At the ωB97M-V//ωB97X-D3(BJ) level, the reactant complex of the gas-phase ligand exchange TiHF3 + AlH3 → TiH2F2 + AlH2F (singlet) (remark: not checked against measurements) shows an enthalpy at 298 K relative to the separated reactants of -82.9 kJ/mol. At the PW6B95-D3(BJ)//ωB97X-D3(BJ) level, the pre-reactive complex of the gas-phase protonolysis reaction Hf(N(CH$_3$)$_2$)4 + H$_2$O$_2$ -> Hf(N(CH$_3$)$_2$)3(OOH) + HN(CH$_3$)$_2$ (spin-zero state) (remark: not checked against measurements) shows an enthalpy at 298 K relative to the separated reactants of -45.2 kJ/mol. At the PBE0-D3(BJ)//ωB97X-D3(BJ) level, the reactant-side complex (gas-phase ligand exchange, SiH$_3$N(CH$_3$)$_2$ + TiCl$_4$ → SiH$_2$ClN(CH$_3$)$_2$ + TiHCl$_3$) (spin-zero state) (remark: not checked against measurements) shows an enthalpy at 298 K relative to the separated reactants of -43.7 kJ/mol. According to PBE0-D3(BJ)//ωB97X-D3(BJ), a gas-phase oxidative-addition intermediate (reactants RuCl2(CO)2 + N2H4, product Ru(NH2)2Cl2(CO)2) (singlet, with both the old and the new bonds) (remark: not checked against measurements) has an enthalpy at 298 K relative to the separated reactants of -191.6 kJ/mol. According to PBE0-D3(BJ)//ωB97X-D3(BJ), the product complex (PC) for the silylation HfF$_4$(g) + Si$_2$Cl$_6$(g) → Hf(SiCl$_3$)F$_3$(g) + SiCl$_3$F(g) (spin-zero state) (remark: not checked against measurements) has an enthalpy at 298 K relative to the separated reactants of 47.4 kJ/mol. At the PBE0-D3(BJ)//ωB97X-D3(BJ) level, the gas-phase RhCl3 + In(CH3)3 ligand-exchange product complex before dissociation into Rh(CH3)Cl2 and In(CH3)2Cl (singlet) (remark: not checked against measurements; a ground state's spin is unsure) shows an enthalpy at 298 K relative to the separated reactants of -306.9 kJ/mol. At the PBE0-D3(BJ)//ωB97X-D3(BJ) level, an intermediate species formed as IrF$_6$ and PH$_3$ undergo gas-phase protonolysis to Ir(PH$_2$)F$_5$ and HF (multiplicity 4, sole reacting bonds old Ir-F and new H-F) (remark: not checked against measurements; strong spin-orbit coupling is left out) shows an enthalpy at 298 K relative to the separated reactants of -27.6 kJ/mol. At the PBE0-D3(BJ)//ωB97X-D3(BJ) level, the reactant complex of the gas-phase abstraction Ru(CH2CHCHCH2)(PhEt) + Br → Ru(cyclo[C(CHCH3)CHCHCHCHCH])(CH2CHCHCH2) + HBr (doublet; PhEt: ethylbenzene) (remark: not checked against measurements) shows an enthalpy at 298 K relative to the separated reactants of -124.5 kJ/mol. According to PW6B95-D3(BJ)//ωB97X-D3(BJ), an intermediate formed when SnCl$_2$ undergoes gas-phase ligand exchange with Ga(CH$_3$)$_3$ to yield Sn(CH$_3$)Cl and Ga(CH$_3$)$_2$Cl (S = 0, new bonds formed and old bonds not yet broken) (remark: not checked against measurements) has an enthalpy at 298 K relative to the separated reactants of -50.9 kJ/mol. At the PW6B95-D3(BJ)//ωB97X-D3(BJ) level, the product complex of the gas-phase abstraction Co(tmeda)Cl2 + O → Co(CH3N(CH2)CH2CH2N(CH3)CH3)Cl2 + OH (quartet; tmeda: tetramethylethylenediamine) (remark: not checked against measurements) shows an enthalpy at 298 K relative to the separated reactants of -316.9 kJ/mol. According to r2SCAN-D4//ωB97X-D3(BJ), the pre-abstraction complex for W(CH$_3$)$_6$ + Cl → W(CH$_2$)(CH$_3$)$_5$ + HCl (gas phase) (multiplicity = 2) (remark: not checked against measurements) has an enthalpy at 298 K relative to the separated reactants of -69.6 kJ/mol. At the ωB97M-V//ωB97X-D3(BJ) level, the product complex of the gas-phase abstraction Cu(P(CH3)3)(acac) + O → Cu(CH3C(O)CHC(CH2)O)(P(CH3)3) + OH (triplet; acac: acetylacetonate) (remark: not checked against measurements) shows an enthalpy at 298 K relative to the separated reactants of -224.4 kJ/mol. At the PW6B95-D3(BJ)//ωB97X-D3(BJ) level, the reactant complex of the gas-phase ligand exchange Ru(EtCp)(dmpd) + AlCl3 → Ru(dmpd)Cl + Al(EtCp)Cl2 (singlet; dmpd: 2,4-dimethylpentadienyl) (remark: not checked against measurements) shows an enthalpy at 298 K relative to the separated reactants of -141.2 kJ/mol. According to ωB97M-V//ωB97X-D3(BJ), the post-reaction complex of the gas-phase protolysis Hf(N(CH$_3$)$_2$)4 + HCOOH → Hf(N(CH$_3$)$_2$)3(HCOO) + HN(CH$_3$)$_2$ (spin-zero state) (remark: not checked against measurements) has an enthalpy at 298 K relative to the separated reactants of -192.9 kJ/mol. According to PW6B95-D3(BJ)//ωB97X-D3(BJ), the reactant complex of the gas-phase abstraction MoO2(acac)2 + OH → MoO2(CH3C(O)CHC(CH2)O)(acac) + H2O (doublet; acac: acetylacetonate) (remark: not checked against measurements) has an enthalpy at 298 K relative to the separated reactants of -38.1 kJ/mol. According to ωB97M-V//ωB97X-D3(BJ), the reactant complex of the gas-phase protolysis TaF5 + CH3C(O)OH → Ta(CH3C(O)O)F4 + HF (singlet) (remark: not checked against measurements) has an enthalpy at 298 K relative to the separated reactants of -125.2 kJ/mol. At the r2SCAN-D4//ωB97X-D3(BJ) level, an intermediate of the gas-phase oxidative addition Rh(MeCp) + GeH4 → RhH(GeH3)(MeCp) (triplet, with both the old and the new bonds) (remark: not checked against measurements) shows an enthalpy at 298 K relative to the separated reactants of -150.3 kJ/mol. According to r2SCAN-D4//ωB97X-D3(BJ), the reactant complex of the gas-phase protolysis Ti(CH3CH(CH3)O)4 + HCOOH → Ti(CH3CH(CH3)O)3(HCOO) + CH3CH(CH3)OH (singlet) (remark: not checked against measurements) has an enthalpy at 298 K relative to the separated reactants of -74.2 kJ/mol. At the ωB97M-V//ωB97X-D3(BJ) level, the product complex of the gas-phase ligand exchange NbH2Cl3 + AlH3 → NbH3Cl2 + AlH2Cl (singlet) (remark: not checked against measurements) shows an enthalpy at 298 K relative to the separated reactants of -154.1 kJ/mol. At the PW6B95-D3(BJ)//ωB97X-D3(BJ) level, the reactant complex of the gas-phase reaction Zr(N(CH3)2)4 + C6H5OH → Zr(OC6H5)(N(CH3)2)3 + HN(CH3)2 (singlet; second reactant: a molecular model of a phenolic hydroxyl; surface modeled: an oxidised carbon mask, or a resist) (remark: not checked against measurements) shows an enthalpy at 298 K relative to the separated reactants of -43.4 kJ/mol. According to PBE0-D3(BJ)//ωB97X-D3(BJ), the reactant complex of the gas-phase protolysis W(NH2)3Br2 + NH3 → W(NH2)4Br + HBr (doublet) (remark: not checked against measurements; strong spin-orbit coupling is left out) has an enthalpy at 298 K relative to the separated reactants of -62.2 kJ/mol. According to r2SCAN-D4//ωB97X-D3(BJ), the product complex of the gas-phase ligand exchange RuCl2(CO)3 + Zn(C2H5)2 → Ru(C2H5)Cl(CO)3 + Zn(C2H5)Cl (singlet) (remark: not checked against measurements) has an enthalpy at 298 K relative to the separated reactants of -211.9 kJ/mol. According to ωB97M-V//ωB97X-D3(BJ), the product adduct in the gas-phase ligand-exchange reaction of MoOF$_4$ with Zn(C$_2$H$_5$)$_2$ to give MoO(C$_2$H$_5$)F$_3$ and Zn(C$_2$H$_5$)F (spin-zero state) (remark: not checked against measurements) has an enthalpy at 298 K relative to the separated reactants of -112.9 kJ/mol. According to PW6B95-D3(BJ)//ωB97X-D3(BJ), the reactant complex of the gas-phase protolysis IrCl3 + HN(CH3)2 → Ir(N(CH3)2)Cl2 + HCl (triplet) (remark: not checked against measurements; strong spin-orbit coupling is left out) has an enthalpy at 298 K relative to the separated reactants of -183.8 kJ/mol.